isolated slab with 5 metal-atom layers built from bulk P42/nmc ZrO₂ in the (101) orientation, indexing cell: 3.6 × 3.6 × 5.2 Å, surface substitution: O → 2 F, count on each face: 4 per 45 Å² cell by r2SCAN+rVV10 (remark: not checked against measurements; it may have no barrier to the lower form; only metastable) => mean bond length of F bound to 3 cations (inside the film) 2.22 Å, mean Bader charge of F bound to 3 cations (inside the film) -0.80 e